## Na3Ca3IO8 (R-3m)
r2SCAN results
shortest I–O bond length: 1.90 angstrom
shortest Ca–O bond length: 2.26 angstrom
shortest Na–O bond length: 2.43 angstrom

## BaAu4Ge2 (C2/m)
r2SCAN results
shortest Au–Ge bond length: 2.59 angstrom
shortest Ba–Au bond length: 3.29 angstrom

## Sc8SbTe3 (Pm)
r2SCAN results
shortest Sc–Te bond length: 2.86 angstrom
shortest Sc–Sb bond length: 2.90 angstrom

## C5H5Cl2N3 (Iba2)
r²SCAN+rVV10 results
shortest H–N bond length: 1.01 angstrom
shortest C–H bond length: 1.08 angstrom
shortest C–N bond length: 1.34 angstrom
closest C–C contact distance: 1.38 angstrom
shortest C–Cl bond length: 1.73 angstrom

## NbAgAu4 (P4/mmm)
r2SCAN results
shortest Nb–Au bond length: 2.87 angstrom
shortest Ag–Au bond length: 2.90 angstrom

## AcNpO4 (C2/c)
r²SCAN+U results
shortest Np–O bond length: 2.05 angstrom
shortest Ac–O bond length: 2.55 angstrom

## YSnTe3 (C2/m)
r²SCAN+rVV10 results
closest Te–Te contact distance: 2.83 angstrom
shortest Sn–Te bond length: 2.85 angstrom
shortest Y–Te bond length: 3.07 angstrom

## BaZnInBi2 (C2/m)
r²SCAN+rVV10 results
closest Zn–Zn contact distance: 2.56 angstrom
shortest Zn–Bi bond length: 2.86 angstrom
shortest In–Bi bond length: 3.03 angstrom
shortest Ba–Bi bond length: 3.57 angstrom

## K3Sc2MoO6 (C2/m)
r²SCAN+U results
shortest Sc–O bond length: 2.14 angstrom
shortest Mo–O bond length: 2.18 angstrom
shortest K–O bond length: 2.68 angstrom

## Sc2ZrPtO (P4/mmm)
r2SCAN results
shortest Sc–O bond length: 2.14 angstrom
shortest Zr–O bond length: 2.21 angstrom
shortest Zr–Pt bond length: 3.03 angstrom

## Tl2W3MoO12 (C2/m)
r²SCAN+U results
shortest W–O bond length: 1.87 angstrom
shortest Mo–O bond length: 1.99 angstrom
shortest Tl–O bond length: 2.75 angstrom

## Sc3BiSb2 (C2/c)
r²SCAN+rVV10 results
shortest Sc–Sb bond length: 2.92 angstrom
shortest Sc–Bi bond length: 2.97 angstrom

## MgNiIn (Fddd)
r2SCAN results
closest Ni–Ni contact distance: 2.59 angstrom
shortest Mg–Ni bond length: 2.66 angstrom
shortest Ni–In bond length: 2.66 angstrom

## CaPdAl3 (I4mm)
r2SCAN results
shortest Pd–Al bond length: 2.48 angstrom
shortest Ca–Al bond length: 3.19 angstrom

## gamma-sodium aluminate
r2SCAN results
shortest Al–O bond length: 1.76 angstrom
shortest Na–O bond length: 2.29 angstrom

## C16H10AgF6N4O2Sb (P-1)
r²SCAN+rVV10 results
shortest Ag–N bond length: 2.20 angstrom

## Zr2NbPt (P4/mmm)
r2SCAN results
shortest Zr–Pt bond length: 2.91 angstrom
shortest Zr–Nb bond length: 2.94 angstrom

## NiRhGa2 (P4/mmm)
r2SCAN results
shortest Ni–Ga bond length: 2.58 angstrom
shortest Rh–Ga bond length: 2.58 angstrom

## Ba2YMg2Bi4 (C2/m)
r²SCAN+rVV10 results
shortest Mg–Bi bond length: 2.89 angstrom
shortest Y–Bi bond length: 3.20 angstrom
shortest Ba–Bi bond length: 3.52 angstrom

## C10H11N3O5 (P-1)
r²SCAN+rVV10 results
shortest H–O bond length: 0.96 angstrom
shortest H–N bond length: 1.03 angstrom
shortest C–H bond length: 1.08 angstrom
shortest C–O bond length: 1.21 angstrom
shortest O–N bond length: 1.23 angstrom
shortest C–N bond length: 1.35 angstrom

## KNaTl2I4 (P2/m)
r²SCAN+rVV10 results
shortest Na–I bond length: 3.29 angstrom
shortest K–I bond length: 3.41 angstrom
shortest Tl–I bond length: 3.44 angstrom

## Nb6RhZn (I4/mmm)
r2SCAN results
closest Nb–Nb contact distance: 2.78 angstrom
shortest Nb–Rh bond length: 2.81 angstrom
shortest Nb–Zn bond length: 2.81 angstrom

## Zr4InSn (P4/mcc)
r2SCAN results
closest In–In contact distance: 2.85 angstrom
closest Sn–Sn contact distance: 2.85 angstrom
closest Zr–Zr contact distance: 2.93 angstrom

## MgFeAlO4 (P4122)
r²SCAN+U results
shortest Al–O bond length: 1.79 angstrom
shortest Fe–O bond length: 2.00 angstrom
shortest Mg–O bond length: 2.05 angstrom

## SrMg5Au3 (Cmcm)
r2SCAN results
shortest Mg–Au bond length: 2.67 angstrom
shortest Sr–Au bond length: 3.47 angstrom

## indium bismuthide (I4/m)
r²SCAN+rVV10 results
shortest In–Bi bond length: 3.15 angstrom

## Cs3In2Cl7 (I4/mmm)
r²SCAN+rVV10 results
shortest In–Cl bond length: 2.67 angstrom
shortest Cs–Cl bond length: 3.41 angstrom

## La4Cd3In (R-3m)
r2SCAN results
shortest La–Cd bond length: 3.38 angstrom
shortest La–In bond length: 3.42 angstrom

## TiNi14Al (P4/mmm)
r2SCAN results
closest Ni–Ni contact distance: 2.45 angstrom
shortest Ni–Al bond length: 2.48 angstrom
shortest Ti–Ni bond length: 2.48 angstrom

## L10-ordered FeAu
r2SCAN results
shortest Fe–Au bond length: 2.77 angstrom

## YCu2Ga3 (C2/m)
r2SCAN results
shortest Cu–Ga bond length: 2.38 angstrom
closest Ga–Ga contact distance: 2.47 angstrom
shortest Y–Ga bond length: 3.03 angstrom
shortest Y–Cu bond length: 3.06 angstrom

## NSe2Cl3 (P21/c)
r²SCAN+rVV10 results
shortest N–Se bond length: 1.73 angstrom
shortest Se–Cl bond length: 2.19 angstrom